First-principles data

1. tetragonal (P42/nmc) Hf0.5Zr0.5O2 co-doped with 6.25 at.% Sr and 12.5 at.% Ta (cation basis), zero pressure, one Hf13Zr13Ta4Sr2O64 SQS: HSE06 on r²SCAN+rVV10 geometries (remark: the same calculation in r2SCAN+rVV10 missed its lab check; the tetragonal cell is distorted, and is tetragonal only on average) energy above the polar orthorhombic phase (Pca2_1) 9.2 meV per formula unit
2. YAG (YAG) (Ia-3d, cubic), Re at the Al position, 16a site, CN = 6 (O), d_avg = 1.92 Å: r²SCAN with HSE06 band edges lowest stable defect charge state -2 e
3. monoclinic HfO2 (P21/c), Si on Hf's site next to Si on Hf's site, net spin 1 μB at charge -1 and 0 μB at charge -2: r2SCAN (remark: one charge is never the lowest (negative U); such barriers missed their lab check, and real ones can be far lower) ΔE_b for electron capture, q = -1 (classical, from potential energy curves along the configuration coordinate) 0.06 eV, Marcus-theory energy barrier to electron capture, initial charge -1 0.07 eV
4. (101) surface of α-cristobalite SiO2 with 4.9 Q³ silanols/nm², those unreacted O-H bonds that were held in place (1 per cell) around the step O-MoOCl3* + NH3 → O-MoOCl2(NH2)* + HCl (earlier: MoOCl4 binds at O-H and loses Cl as HCl), cell area 1.6 nm²: finite-field PBEsol (remark: not checked against measurements; the product may have lower forms; each bond is taken as a local mode) total infrared stretching intensity after the reaction step, polarised perpendicular to the surface 2 km/mol
5. one In atom adsorbed on 4% biaxially tensile-strained free-standing pristine monolayer h-BN, adatom at its adsorption site, supercell with 72 sheet atoms: r²SCAN+rVV10 HOMO energy referenced to vacuum at the atom-bearing face -2.99 eV, LUMO energy relative to the vacuum level on the atom's side -2.39 eV
6. CH3CH(CH3)OH* → CH3CH(CH2)OH* + H* on Ir(111) already carrying 2.9 × 10¹⁴ PF3/cm², surface cell area 1.03 nm²: optB88-vdW//rev-vdW-DF2 (remark: the same calculation in rev-vdW-DF2 missed its lab check on clean surfaces' barriers; any barrier to entering the layer is left out) energy of the activated complex relative to the reactant in the gas phase -0.25 eV
7. BAs (F-43m), P on B's site at the As core of the 90° Shockley partial, Burgers vector 1/6⟨112⟩, line along ⟨110⟩, glide plane (111), core structure: glide set, with the double-period reconstruction, one defect per 13.5 Å of line: HSE06 on r²SCAN geometries (remark: not checked against measurements; an electronic state is unsure) ground-state charge of the core-segregated defect, Fermi level 46% of the gap above the valence band edge -2 e, most stable charge state in the bulk with the Fermi level 46% of the way up the gap 2 e, Fermi level above the bulk VBM at which the defect in the bulk changes between charge states +2 and +1 1.01 eV, Fermi level above the bulk VBM at which the defect in the bulk changes between charge states +1 and 0 1.43 eV
8. dissociation of adsorbed Mo(NH3)(PF3)3 into adsorbed Mo(NH2)(PF3)3 and H on Mo/N-terminated β-Mo2N(001): RPBE//rev-vdW-DF2 (remark: this method puts whole depositions too far uphill) reaction energy E_rxn, non-interacting separate adsorbates -1.12 eV
9. amorphous In-Ga oxide (In:Ga = 1:5), Ga atom (bonded to 4 O; to 5 O without the defect; 2.53 Å from the defect) at an O vacancy (charge +2; the missing O was bonded to 3 Ga; nearest metals Ga at 1.8 Å, Ga at 2.3 Å, Ga at 2.4 Å, Ga at 2.5 Å and In at 3.5 Å): HSE06 on r²SCAN geometries (remark: such values missed their lab check; a learned potential made the glass) ⁷¹Ga quadrupolar coupling constant C_Q -15.9 MHz
10. clean platinum (111) surface, ordered monolayer of the phosphonic acid C18H39O3P (R-PO(OH)2 → RPO3H* + ½ H2, R = octadecyl), molecules packed at 5 per nm², 1 to a cell: BEEF-vdW on rev-vdW-DF2 geometries (remark: not checked against measurements) Φ_bare 5.92 eV
11. bond-breaking step that turns adsorbed Al(C2H5)Cl2 into adsorbed Al(C2H5)Cl plus chlorine adatom on Al/Ru-terminated RuAl(110): harmonic transition-state theory on optB88-vdW//rev-vdW-DF2 (remark: the same calculation in rev-vdW-DF2 missed its lab check on barriers; the saddle is mainly another motion than the bond's breaking) lg(k_fwd/s⁻¹) at 200 °C 10.5, lg(k_fwd/s⁻¹) at 300 °C 11.0, lg(k_fwd/s⁻¹) at 400 °C 11.3, log₁₀(k_−1/s⁻¹), reverse step, per site with θ = 1 for each reacting adsorbate, T = 300 °C 12.2, log10 of the reactive sticking probability at 300 °C 0.0
12. zinc-blende SiGe (F-43m, cubic), Ni at the Si position, an ordered alloy, charge -2, spin 1, about C3v symmetry, nucleus: Ni with 4 Ge at 2.33 Å, part of the defect and with the most spin: HSE06 (remark: transition-metal guests' couplings missed their lab check; much of the isotropic part may be the PAW potential's error; the orbital term is left out, and may be large) ⁶¹Ni principal hyperfine coupling constant of smallest magnitude 9.85 MHz, intermediate-magnitude principal value of the ⁶¹Ni hyperfine tensor 9.85 MHz, largest-magnitude principal value of the ⁶¹Ni hyperfine tensor 48.7 MHz, core spin-polarization part of the ⁶¹Ni Fermi contact interaction 53.2 MHz
13. gas-phase silylation Co(acac)2 + Si2H6 → Co(SiH3)(acac) + SiH3OC(CH3)(CHC(CH3)(O)), acac: acetylacetonate: transition-state theory with Eckart tunneling on PBE0-D3(BJ)//ωB97X-D3(BJ) (remark: not checked against measurements) log10 of the bimolecular rate constant in cm³/(molecule·s) at 100 °C (high-pressure limit) -31.2, log10 of the bimolecular rate constant in cm³/(molecule·s) at 200 °C (high-pressure limit) -27.7, log10 of the bimolecular rate constant in cm³/(molecule·s) at 300 °C (high-pressure limit) -25.4, log10 of the bimolecular rate constant in cm³/(molecule·s) at 400 °C (high-pressure limit) -23.8
14. (0001) surface of fluorinated α-Al2O3, 10.2 F atoms/nm², top Al atom (originally bonded to 3 F and 3 O) carrying 1 NMe3, 1.37 nm² cell of a rebuilt version of the surface: r²SCAN+rVV10 (remark: a state may be metastable; the surface has many rebuilt forms, and lower ones may exist) Bader net atomic charge (NAC) of Al 2.59 e, overall QTAIM (Bader) charge of the ligands 0.08 e, outward shift of the Al atom 0.15 Å, minimum Al-surface bond length 1.79 Å, number of remaining Al–surface bonds 5
15. wurtzite GaN (P63mc), In on Ga's site next to interstitial Be, charge +2, Cs symmetry, local vibrational mode: the 2nd highest of 5: r2SCAN wave number within the harmonic approximation 828 1/cm
16. amorphous In2O3, O atom (bonded to 4 In; 3.22 Å from the defect) at an O vacancy (charge +2; the missing O was bonded to 4 In; nearest metals In at 2.5 Å, In at 2.5 Å, In at 2.5 Å, In at 2.7 Å and In at 3.5 Å): r2SCAN (remark: not checked against measurements; a learned potential made the glass; without the cell's charged background, about 0.2 eV higher per unit of positive charge; with the core hole its sign may differ) initial-state O 1s core-level binding energy shift relative to the O average in the defect-free film 0.16 eV, initial-state O 1s core-level shift (CLS) from the same atom's binding energy in the pristine structure 0.23 eV